Ru(CH2CCH2) on the (0001) surface of ruthenium / rev-vdW-DF2 / shortest bond from adsorbate Ru to surface Ru 2.35 Å / shortest C–Ru bond length between adsorbate and surface 2.18 Å / longest C-H bond length in the adsorbate 1.15 Å / Ru–C bond length in the adsorbate 2.03 Å / longest C–C bond in the adsorbed species 1.46 Å